DFT results

| Compound | Functional | Result |
|---|---|---|
| Si hopping along O-Si⁴⁺-O at a Si(001)/SiO2 interface, model A (around 8: Si-O-Si 134° and 125°) at +0.7% strain | HSE06 | formation energy with respect to the atom in crystalline silicon 4.29 eV; reaction energy ΔE for the diffusion step -0.830 eV; E_mig 0.63 eV |
| O-to-O hopping of As around Si⁴⁺ in model A of the Si(111)–SiO2 interface (site 14, Si–O–Si = 139° and 118°) | HSE06 (VASP, on relaxed structures, arrangements: 8, force limit: 0.015) | formation energy with respect to the atom in crystalline silicon 6.06 eV |
| C migration along the Si⁰-Si³⁺-O path at the Si(110)/SiO2 interface (model G, entry 17, Si-Si bond length 2.33 Å, Si-O-Si angle 136°) | HSE06 (VASP, on relaxed structures, arrangements: 3) | formation energy with respect to the atom in crystalline silicon 0.66 eV |
| Si⁰ → Si²⁺ → O hop of Ge in Si(110)/SiO2 interface model D (entry 40, d_Si-Si = 2.34 Å, θ_Si-O-Si = 140°, strain ε = -0.1%) | HSE06 | formation energy with respect to the atom in crystalline silicon 2.03 eV |
| Ga hopping along Si⁰-Si²⁺-O at a Si(110)/SiO2 interface, model E (entry 32: Si-Si 2.33 Å, Si-O-Si 138°) | HSE06 | formation energy with respect to the atom in crystalline silicon 3.18 eV; reaction energy ΔE for the diffusion step -0.740 eV; E_mig 0.58 eV |
| O hopping along Si⁰-Si²⁺-O at a Si(001)/SiO2 interface, model B (entry 12: Si-Si 2.34 Å, Si-O-Si 138°) | r2SCAN (VASP, on a learned potential's structure, mesh: 4) | formation energy with respect to the atom in crystalline silicon -0.85 eV |
| Pt migration along Si²⁺–O–Si⁴⁺ at the Si(110)/SiO2 interface under +0.5% strain (model D, across 30, ∠Si–O–Si = 163°) | HSE06 (CP2K, on relaxed structures, arrangements: 3) | formation energy with respect to the atom in crystalline silicon 2.20 eV |
| Be hopping along O-Ge(for Si⁴⁺)-O in amorphous SiO2, model E (around 110: Si-O-Si 143° and 160°) at -3.0% strain | HSE06 | formation energy with respect to the atom in crystalline silicon -4.73 eV |
| O–Si(IV)–O jump of calcium around site 137 (∠Si–O–Si = 174° and 123°) in model A of amorphous SiO2 strained by +2.0% | r2SCAN (CP2K, on a learned potential's structure) | formation energy with respect to the atom in crystalline silicon -1.65 eV |
| P hopping along Si⁰-Si³⁺-O at a rough Si(001)/SiO2 interface (entry 2: Si-Si 2.27 Å, Si-O-Si 124°) | HSE06 (VASP, on relaxed structures, arrangements: 3, force limit: 0.015, mesh: 4) | formation energy with respect to the atom in crystalline silicon 2.54 eV |
| B jump along Si(0)-Si(2+)-O in model B of the SiO2/Si(001) interface (entry 20, with Si-Si distance 2.36 Å and Si-O-Si angle 142°) | HSE06 (CP2K, on relaxed structures, auxiliary basis: admm-tz2p, mesh basis: TZV2P) | formation energy with respect to the atom in crystalline silicon 2.79 eV |
| Mg migration along the O–Sn–O pathway (Sn substituted for Si⁴⁺) at the Si(110)/SiO2 interface (model B, around site 23, Si–O–Si angles of 139° and 128°) | r2SCAN (VASP, relaxed, arrangements: 3, cutoff ev: 650, force limit: 0.01) | formation energy with respect to the atom in crystalline silicon -5.27 eV |
| O–Si⁴⁺–O hop of Na around site 40 (∠Si–O–Si = 128° and 128°) in model A of a-SiO2 | HSE06 | formation energy with respect to the atom in crystalline silicon -0.93 eV; reaction energy ΔE for the diffusion step -0.02 eV; E_mig 0.91 eV |
| P hopping along Ge(for Si³⁺)-O-Si³⁺ at a Si(111)/SiO2 interface, model A (across 36: Si-O-Si 152°) | HSE06 | formation energy with respect to the atom in crystalline silicon 2.31 eV; reaction energy ΔE for the diffusion step 0.840 eV; E_mig 1.31 eV |
| Sb migration along the Si⁰–Si²⁺–O path at a thick Si(001)/SiO2 interface (model C, entry 30, Si–Si bond length 2.33 Å, Si–O–Si bond angle 141°) | HSE06 (CP2K, on relaxed structures, auxiliary basis: admm-tz2p) | formation energy with respect to the atom in crystalline silicon 3.34 eV |
| Bi hopping along Si⁰-Si²⁺-O at a Si(001)/SiO2 interface, model B (entry 64: Si-Si 2.35 Å, Si-O-Si 160°) | HSE06 | formation energy with respect to the atom in crystalline silicon 3.77 eV |
| O–Si(IV)–O jump of nitrogen around site 59 (∠Si–O–Si = 133° and 174°) in model A of amorphous SiO2 strained by +4.5% | HSE06 | formation energy with respect to the atom in crystalline silicon 2.55 eV; reaction energy ΔE for the diffusion step 1.16 eV |